RbK₂SnSb₃ in Cm
functional: HISS+SOC
remark: doubtful: the gap is so narrow that the bands may be inverted
mean electron effective mass: 0.16 electron masses

Mg₃BeC₂ in Pn-3m
functional: r2SCAN
formation energy: 0.25 eV per atom